DFT results

the tantalum selenide Ta<sub>2</sub>Se<sub>3</sub> in C2/m, no. 12 was studied in r2SCAN+rVV10, where its wavelength (dip in reflectance) equals 410 nm and its reflectance (dip in reflectance) equals 29 %.
intermetallic Sc<sub>3</sub>NiAl<sub>5</sub> in P-62m, no. 189 was studied in r2SCAN, where its wavelength (dip in reflectance) equals 430 nm and its reflectance (dip in reflectance) equals 44 %.
RbIrCdIn2 in P4/mmm was studied in r2SCAN, where its wavelength (dip in reflectance) equals 410 nm and its reflectance (dip in reflectance) equals 43 %.
Within r2SCAN, intermetallic Ho<sub>2</sub>Zn<sub>17</sub> in R-3m, no. 166 is found to have a wavelength (dip in reflectance) of 600 nm and a reflectance (dip in reflectance) of 58 %.
Ti2TaC3 in Pnma was studied in r2SCAN, where its wavelength (dip in reflectance) equals 740 nm and its reflectance (dip in reflectance) equals 32 %.
intermetallic YIrIn in P-62m, no. 189 was studied in r2SCAN, where its wavelength (dip in reflectance) equals 540 nm and its reflectance (dip in reflectance) equals 45 %.
intermetallic CaMg<sub>3</sub>Ga<sub>4</sub> in P4/mmm, no. 123 was studied in r2SCAN, where its wavelength (dip in reflectance) equals 430 nm and its reflectance (dip in reflectance) equals 60 %.
La<sub>4</sub>SiTe<sub>2</sub>S in P2/m, no. 10 was studied in r2SCAN+rVV10, where its wavelength (dip in reflectance) equals 580 nm and its reflectance (dip in reflectance) equals 25 %.
the barium silver arsenide BaAgAs<sub>2</sub> in Cmcm, no. 63 was studied in r2SCAN+rVV10, where its wavelength (dip in reflectance) equals 420 nm and its reflectance (dip in reflectance) equals 32 %.
Within r2SCAN, intermetallic TiTa<sub>3</sub>Nb<sub>4</sub> in P4/mmm, no. 123 is found to have a wavelength (dip in reflectance) of 540 nm and a reflectance (dip in reflectance) of 45 %.
Within r2SCAN, intermetallic SrMgAg<sub>4</sub>Zn<sub>2</sub> in R-3m, no. 166 is found to have a wavelength (dip in reflectance) of 460 nm and a reflectance (dip in reflectance) of 45 %.
Within r2SCAN, intermetallic Sc<sub>6</sub>IrAu<sub>5</sub> in Cmmm, no. 65 is found to have a wavelength (dip in reflectance) of 480 nm and a reflectance (dip in reflectance) of 23 %.
the gold niobium selenide AuNbSe<sub>2</sub> in P6<sub>3</sub>/mmc, no. 194 was studied in r2SCAN, where its wavelength (dip in reflectance) equals 510 nm and its reflectance (dip in reflectance) equals 31 %.
intermetallic Y<sub>5</sub>Rh<sub>4</sub>Cu in P4/mmm, no. 123 was studied in r2SCAN, where its wavelength (dip in reflectance) equals 480 nm and its reflectance (dip in reflectance) equals 34 %.
Hf2InB2 in Cmmm was studied in r2SCAN, where its wavelength (dip in reflectance) equals 720 nm and its reflectance (dip in reflectance) equals 47 %.
Within r2SCAN, intermetallic TiAuZn<sub>2</sub> in F-43m, no. 216 is found to have a wavelength (dip in reflectance) of 430 nm and a reflectance (dip in reflectance) of 35 %.
intermetallic Sr<sub>2</sub>CaAg<sub>2</sub>Al<sub>7</sub> in R-3m, no. 166 was studied in r2SCAN, where its wavelength (dip in reflectance) equals 400 nm and its reflectance (dip in reflectance) equals 54 %.
Within r2SCAN, the strontium gold germanide SrAuGe in Pmmm, no. 47 is found to have a wavelength (dip in reflectance) of 420 nm and a reflectance (dip in reflectance) of 32 %.
intermetallic Sc<sub>8</sub>RuIr<sub>2</sub> in C2/m, no. 12 was studied in r2SCAN, where its wavelength (dip in reflectance) equals 420 nm and its reflectance (dip in reflectance) equals 44 %.
the thallium indium selenide Tl<sub>2</sub>InSe<sub>3</sub> in C2/c, no. 15 was studied in r2SCAN+rVV10, where its wavelength (dip in reflectance) equals 460 nm and its reflectance (dip in reflectance) equals 34 %.
Within r2SCAN+rVV10, Ag2PtBr5 in Cmcm is found to have a wavelength (dip in reflectance) of 420 nm and a reflectance (dip in reflectance) of 17 %.
the zirconium tantalum nitride Zr<sub>3</sub>TaN<sub>2</sub> in Cmcm, no. 63 was studied in r2SCAN, where its wavelength (dip in reflectance) equals 620 nm and its reflectance (dip in reflectance) equals 43 %.
Within r2SCAN, intermetallic Ca<sub>2</sub>Ag<sub>3</sub>InAl<sub>4</sub> in P-4m2, no. 115 is found to have a wavelength (dip in reflectance) of 450 nm and a reflectance (dip in reflectance) of 48 %.
Cu3Ni4NbO12 in Im-3 was studied in r2SCAN+U, where its wavelength (dip in reflectance) equals 580 nm and its reflectance (dip in reflectance) equals 18 %.